DFT results

With AM05, we obtain for trigonal SnRu2MnSc2 [P-3m1] (remark: doubtful: it includes the strain energy of another functional's geometry) a formation energy of -0.33 eV atom⁻¹.
Calculations on tetragonal Al3Ni2Mo [P4/mmm] with OFR2 yield a formation energy of -0.47 eV atom⁻¹.
Calculations on monoclinic AlBiTe3 [P21/m] with r2SCAN+SOC (remark: doubtful: it includes the strain energy of another functional's geometry) yield a formation energy of -0.28 eV atom⁻¹.
Calculations on ZnCd2C3N6 [C2/m] with PET-OMat-S (machine-learned potential) yield a formation energy of -0.02 eV atom⁻¹.
Calculations on MnPd5P [P4/mmm] with HSE06 yield a formation energy of -0.70 eV atom⁻¹.
Calculations on tetragonal ordered TaW0.5Mo0.5 [P4/mmm] with r2SCAN yield a formation energy of -0.15 eV atom⁻¹.
With PET-MAD-S 1.6 (machine-learned potential), we obtain for RbCdYCl6 [P312] a formation energy of -2.18 eV atom⁻¹.
Calculations on BaPtSn2Si [I4mm] with MS1 yield a formation energy of -0.65 eV atom⁻¹.